DFT results

Fe₂Si (diiron silicide) [P4/mmm], (101) surface plane, 10.5-Å-thick slab / r2SCAN (remark: doubtful: it includes the strain energy of another functional's geometry) / specific surface energy 2.57 J/m²
Ru₂RhCoAl₄ [R3m] / HSE06 / average DOS within approximately ±0.2 eV of the Fermi level 0.210 states/eV per atom
Mg₂PdGa₃ [P6₃/mmc] / HSE06 (remark: doubtful: it includes the strain energy of another functional's geometry) / E_f -0.43 eV per atom
Rh8Pd [I4/mmm], neutral Rh vacancy (next to 1 Pd and 11 Rh), 27-atom cell / HISS / average DOS within approximately ±0.4 eV of the Fermi level 0.838 states/eV per atom
Cu₂ZnGeTe₄ [I4̄], Co_Ge, substitution level 1/4 / PBEsol (remark: doubtful: the moment doesn't fit the electron count, so bands are partly filled on this k-mesh) / M_tot per cell 1.692 μB / largest single-site spin moment (m_max) 1.390 μB
Cs₃PtO₄(100) [I4/mmm], 6.7-Å-thick slab / SOGGA / average DOS within approximately ±0.2 eV of the Fermi level 1.448 states/eV per atom
La₂Au [Pnma], Ni_Au, substitution level 1/8 / PBEsol / average DOS within approximately ±0.4 eV of the Fermi level 1.017 states/eV per atom
Cd₂Zn₃S₄Se [I4̄m2] / Stillinger-Weber (force field) / elastic stiffness c44 39.28 GPa / Hill-averaged Poisson ratio 0.291 / longitudinal sound speed in the polycrystalline material 5.128 km s⁻¹ / transverse wave speed cT in a polycrystalline solid 2.786 km s⁻¹ / ΘD (elastic) 328.3 K
HfTiCu [P4/nmm], (100) surface, 7.6 Å film / v2-sregTM / electron work function 3.61 eV
PtPd₅GeSi₂(010) [Amm2], 16.7-Å-thick slab / HSE06 / electron work function 4.65 eV
NbS (niobium(II) sulfide) [P3m1], F_S, substitution level 1/18 / GAM / average DOS within approximately ±0.4 eV of the Fermi level 0.668 states/eV per atom
Ca₂YZn₃ [P4/mmm] / PET-OMAD-S (machine-learned potential) / Hill-averaged shear modulus GH 27.49 GPa / E_Hill 68.22 GPa / elastic stiffness c11 68.06 GPa / elastic stiffness c12 31.99 GPa / elastic stiffness c13 30.99 GPa / elastic stiffness c33 70.46 GPa
Sc₄InBiO [P2₁/m], V_Sc× (site 3 of 3), 28-site supercell / v2-sregTM / average DOS within approximately ±0.4 eV of the Fermi level 0.729 states/eV per atom
SrHfO₃ (strontium hafnium oxide) [Cmcm], Ir_Sr (4-fold site), substitution level 1/8 / HSE06 (remark: doubtful: two programs disagree under PBEsol) / largest single-site spin moment (m_max) 2.110 μB
In₆NSb₃As₂ [Cm] / r2SCAN / cell volume per atom 28.9 Å^3/atom
Ca₄Sn₃GeN₈ [R3̄m], V_N× (next to 3 Ca and 3 Sn), 32-site supercell / HSE06 (remark: doubtful: the moment doesn't fit the electron count, so bands are partly filled on this k-mesh) / calculated widest band gap in the vicinity of the Fermi level 0.855 eV / calculated E_gap (HOMO-LUMO) 0.000 eV / M_tot per cell 0.500 μB / largest single-site spin moment (m_max) 0.059 μB